Simulation summary

Formula  Symmetry  Method  Spacing between the uppermost valence band and the next one of like spin [eV]
monoclinic AgF5Tc  C2/c, monoclinic  r²SCAN  0.11